DFT results

Crystal	Space group	System	Method	Computed smallest valence-to-conduction band gap at the same k-point [eV]	experiment
CsNa2BN2	I4/mmm	-	HSE06 hybrid DFT	3.793	-
rhombohedral LaAlO3	R-3c	uniaxial strain ε = -0.8% along [0001]	GGA-PBEsol	3.933	unstrained LaAlO3 (perovskite, R-3c): band gap 5.6 eV
MgLu2TiO6	R-3	-	HLE16	3.291	-
NaLi3Se2	P-4m2	-	HSEsol	3.800	-